We ran DFT-HSE06 on C on O's site with added F near the interface of amorphous SiO2 on amorphous InGaZnO4 (model 2) (2.0 Å into the amorphous InGaZnO4 from interface 1) (remark: one site in one model; includes a wider rearrangement of the stack; an unsure charge correction; not checked against measurements) and found that its binding energy (positive if bound) relative to a free F atom (charge +3 before and after) is 3.94 eV, its binding energy (positive if bound) relative to a free F atom (Fermi level at the VBM of amorphous InGaZnO4) is 1.06 eV, its binding energy (positive if bound) relative to a free F atom (Fermi level at mid-gap of amorphous InGaZnO4) is 2.37 eV and its binding energy (positive if bound) relative to a free F atom (Fermi level at the CBM of amorphous InGaZnO4) is 3.68 eV. When N on O's site with added F near the interface of amorphous Al2O3 on amorphous InGaZnO4 (2.5 Å into the amorphous InGaZnO4 from interface 1) is calculated with DFT-HSE06 (remark: one site in one model; not checked against measurements), the binding energy (positive if bound) relative to a free F atom (charge 0 before and after) is 3.09 eV.